formula	space group	functional	shortest Bi–Te bond length [Å]	shortest Pb–Te bond length [Å]
trigonal Bi$_{2}$Pb$_{5}$Te$_{8}$	No. 164	r²SCAN+rVV10	3.08	3.23